Calculated properties

With PBEsol, we obtain for P21/c Hf0.5Zr0.5O2 co-doped with 3.12% Y on the cation sublattice and 1.56% H on the anion sublattice (no applied stress, one SQS realization with cell contents Zr16Hf15YO63H) (remark: not checked against measurements) an energy difference from the polar Pca2_1 phase, E − E(Pca2_1) of -52.7 meV per formula unit.
With r²SCAN, we obtain for N_Si with additional H near the SiO2/Si(001) interface of model 3 (Si side of interface 1, d = 7.3 Å) (remark: one site in one model; the passivant doesn't stay bonded at the defect; not checked against measurements) an energy of passivation with H2 molecules as the source or sink of atoms (EF midway between the Si VBM and CBM, negative if exothermic) of -0.61 eV.
With r2SCAN with half a core hole, we obtain for an O atom (neighbours Ga at 1.90 Å (which has 4 O), In at 2.15 Å (5 O), In at 2.17 Å (5 O)) in amorphous In-Ga-Zn oxide (In:Ga:Zn = 10:1:1) (defect-free, quenched sample 7, 1 eV broadening, energy scale calibrated to ZnO's measured peak) (remark: such values missed their lab check; a learned potential made the glass) a leading-edge position of the O K-edge XAS at σ_abs = 0.25 Mb of 531.42 eV, an intensity-weighted mean energy of the O K-edge absorption (528–548 eV) of 538.45 eV, a X-ray absorption peak energy Ep (O K edge, 1st of 3 peaks) of 533.2 eV, an O K-edge photoabsorption peak location (no. 2 of 3) of 537.3 eV and an O K-edge absorption peak energy (3rd of 3 peaks) of 545.9 eV.
Calculations on the exit-channel complex of the gas-phase InF3 + BCl3 → InClF2 + BCl2F ligand exchange (S = 0) with ωB97X-D3(BJ) yield a r_In–F (bond cleaved in the reaction) of 2.14 angstrom, an In-F Mayer bond order (bond broken by the reaction) of 0.33, a r_B–Cl (bond cleaved in the reaction) of 4.25 angstrom, a B-Cl Mayer bond order (bond broken by the reaction) of 0.00, a d(In–Cl) for the bond formed by the reaction of 2.25 angstrom and a Mayer bond order (MBO) of the In–Cl bond created during the reaction of 1.15.
Calculations on a C atom (bonded to 3 H and C; one of 2 alike) of intact adsorbed iPrOH on CoSi2(111) (bare, Si-Co-Si termination) (surface concentration Γ = 0.91 nm⁻²) with r2SCAN ΔSCF on r2SCAN+rVV10 geometries (remark: not checked against measurements) yield an initial-state part of the C 1s shift (relative to C bonded to 3 H and C in gaseous iPrOH, a mean over 2 such atoms, after adding the adsorbate-free surface's work function) of 1.73 eV.
Calculations on thermal atomic layer deposition of MoSi2 on the Si-terminated (10-11) surface of hexagonal MoSi2 using sequential MoF5, Si2Cl6 and H2 pulses (doses: 10 Pa for 2 s then 100 Pa for 10 s then 100 Pa for 10 s, with 5 s purges) with a mean-field microkinetic model on optB88-vdW//rev-vdW-DF2 (worse than guessing on published processes) (remark: this model missed its lab check; saturation is unsure, as dense layers rebuild the surface; no growth of MoSi2; that may be false, as this functional puts deposition too far uphill) yield a net Mo atom uptake per ALD cycle at 100 °C of 0.00 atoms/nm², a net Si atom uptake per ALD cycle at 100 °C of 0.00 atoms/nm², a net Mo atom uptake per ALD cycle at 200 °C of 0.00 atoms/nm², a net Si atom uptake per ALD cycle at 200 °C of -0.0067 atoms/nm², a net Mo atom uptake per ALD cycle at 300 °C of 0.00 atoms/nm² and a net Si atom uptake per ALD cycle at 300 °C of 0.00 atoms/nm².
Calculations on the reaction O-H* + Ni(dmap)2 → O-Ni(dmap)* + Hdmap (first ligand exchange; dmap = 1-dimethylamino-2-propoxo) on α-cristobalite SiO2(101) with 4.9 single silanols per nm² (1.63 nm² cell) with r2SCAN+rVV10 yield a new Ni-O bond length in the product of 1.78 angstrom.
With optB86b-vdW on r2SCAN geometries, we obtain for vacancy-mediated Sb diffusion in iridium (Fm-3m) (occupying the Ir lattice site, associated with a missing Ir atom) (remark: not checked against measurements) a barrier to long-range 3D migration of 2.62 eV, a maximum saddle-point energy of the dopant-moving jumps, with the lowest dopant–vacancy pair as zero of 0.72 eV and an Eb(solute–vacancy), with Eb > 0 for attraction of 0.61 eV.
With r²SCAN, we obtain for a Zr atom (bonded to 3 N at 2.21 to 2.26 Å and 1 O at 2.35 Å; 0.2 Å from the defect's centre; in the electrode's outer plane that the polarization points towards) at a Ti vacancy (in the electrode's outer plane that the polarization points towards) in a stack of TiN(111)–Hf0.5Zr0.5O2–TiN(111) sandwich structure with Hf0.5Zr0.5O2 in the orthorhombic phase (remark: one small model of the interface; atoms move off their sites; the stack's own moments are left out) a zirconium net charge from Bader partitioning of the ground-state density of 1.23 e.
With PBEsol ΔSCF on r2SCAN+rVV10 geometries, we obtain for an I atom (bonded to Si, and to Ti of the surface; one of 2 alike) of intact adsorbed SiH2I2 on pristine (101) facet of anatase TiO2 (surface concentration Γ = 0.86 nm⁻²) (remark: its lab check passed, but had no case like this; at best metastable, as a reacted form is lower) an I 3d5/2 BE (vs. E_vac of the adsorbate-free surface, one-point calibration to experiment) of 626.16 eV.
With HSE06 on r2SCAN geometries, we obtain for an O atom (bonded to 1 In and 3 Zn; 3.28 Å from the defect) at interstitial H (charge -1; as H on metal; nearest metals Zn at 1.7 Å, Zn at 1.7 Å, Zn at 2.1 Å, In at 3.4 Å and Zn at 3.5 Å) in amorphous indium-zinc oxide (1:1 In:Zn) (remark: such values missed their lab check; a learned potential made the glass; usually not the lowest form at this charge; includes a lasting rearrangement of the glass) a ¹⁷O quadrupole coupling constant (C_Q) of 3.05 MHz.
With HSE06 (relaxed in HSE06), we obtain for interstitial H in non-crystalline In-W oxide of metal ratio In:W = 5:1 (averaged over samples, EF at the CBM, relative to ½H2) (remark: a learned potential made the glass; the activation energy is too high, to judge by measurements on In-Ga-Zn oxides) an E_form,min + E_mig (long-range), charge +1 of 0.50 eV.